Calculated properties

formula & symmetry & case & method & remark & electron effective mass [m_e] \\
\hline
Zn$_2$WMoN$_4$ & P-6m2 & - & DFT (PBEsol) & doubtful: the gap is so narrow that the bands may be inverted & 0.48 \\
NaPbCoH$_6$ & Cm & - & optB86b-vdW & doubtful & 0.80 \\
CaTiO3 & Amm2 & - & AM05 & - & 0.67 \\
AgMgPS$_2$O$_2$ & C2 & - & SG4 & - & 0.36 \\
RuO4 & C2/c & +2% biaxial strain in the (001) plane, other dimensions held & HSE06+D3 & - & 2.43 \\
IrSbP & P2$_1$/c & ε$_{biax}$ = +1.6% in the (001) plane & hybrid DFT (HSE06) & - & 0.40 \\
RbF$_5$ & I4$_1$/amd & constrained to the KF$_5$ lattice & DFT (PBEsol) & - & 0.42 \\
ZnGaSnAs$_3$ & Imm2 & - & HISS & - & 0.06 \\
C$_5$FeO$_5$ & C2/c & P = 6 GPa & optB86b-vdW & - & 3.89 \\
Cd3HgZn4Se8 & R3m & - & DFT (r2SCAN) & - & 0.08 \\
Y$_6$ScGaN$_8$ & P2/m & - & r²SCAN-L & - & 0.25 \\
carbon dioxide phase I & - & - & r²SCAN-L & - & 0.74 \\
CaZnO$_2$ & Pmmn & ε$_{biax}$ = +2.4% in the (001) plane & mBJ & - & 0.42 \\
CdBi$_2$S$_4$ & C2/m & - & optB88-vdW & - & 0.28 \\
Pb$_3$ZrTiSnO$_9$ & Cm & ε$_{biax}$ = -1% in the (010) plane & DFT (r2SCAN) & doubtful & 0.48 \\
NOIF$_4$ & I4cm & P = 1 GPa & PBEsol+D3(BJ) & - & 2.03 \\
Cd$_2$Mg$_3$S$_3$Se$_2$ & Imm2 & ε$_{biax}$ = -0.8% in the (010) plane & DFT (r2SCAN) & - & 0.22 \\
Mg$_2$SiO$_4$ (magnesium orthosilicate) & C2/m & - & DFT (PBEsol) & - & 0.36 \\
W$_3$MoSe$_6$Te$_2$ & Pmm2 & sheared by +2.25% between the [010] and [001] axes & r²SCAN+rVV10 & - & 0.59 \\
Pb$_3$Cd$_2$S$_3$Te$_2$ & R3m & -1.5% uniaxial deformation along [1-100] & DFT (r2SCAN) & - & 0.23 \\
MgCd2Zn3Te6 & Cm & -2.25% biaxial strain in the (010) plane & DFT (PBEsol) & - & 0.10 \\
Na$_4$TaNb$_3$N$_8$ & P-4 & - & DFT (PBEsol) & - & 0.66 \\
C$_8$H$_{26}$Al$_2$N$_4$ & P-1 & ε$_{biax}$ = -1% in the (001) plane & r²SCAN+D3(BJ)-ATM & - & 1.10 \\
C$_{20}$H$_{14}$N$_4$ & P-1 & P = 6 GPa & rVV10 & - & 1.31 \\